First-principles data

Within PET-OMAD-S (machine-learned potential), scheelite-type ScVO4 (space group I41/a) is found to have an average lattice thermal conductivity at 300 K of 4.770 W/(m·K), a phonon thermal conductivity κ<sub>ph</sub> in the plane normal to c at 300 K of 5.452 W/(m·K), a κ<sub>L</sub>,c(300 K) of 3.406 W/(m·K) and an average lattice thermal conductivity of the isotopically pure crystal at 300 K of 4.772 W/(m·K).